Q: What does HSE06 on r2SCAN geometries give for an O atom (bonded to 2 In, 1 Ga and 1 Zn; 3.88 Å from the defect) at an O vacancy holding one H (charge +1; as H on metal; the missing O was bonded to 2 In and 1 Ga; nearest metals Ga at 2.0 Å, In at 2.1 Å, In at 2.7 Å, Ga at 3.0 Å and Zn at 3.3 Å) in reduced-density amorphous InGaZnO<sub>4</sub> (ρ = 5.53 g cm⁻³) (remark: such values missed their lab check; a learned potential made the glass)?
A: The oxygen-17 quadrupolar coupling C_Q is 2.68 MHz.